Compound; Space group; Theory; net magnetization [μB/atom]
Co₁₄Al intermetallic; #136; r2SCAN meta-GGA; 1.68
NaOsO₄ (sodium osmium oxide); #88; r2SCAN meta-GGA; 0.00
VTeSe₄; #12; r2SCAN+rVV10; 0.19
Na₂Ni₂TeO₆; #12; r2SCAN+U; 0.00